First-principles data

GGA-PBEsol gives InGa2AlAs4 [Cm] an E_f of -0.29 eV per atom.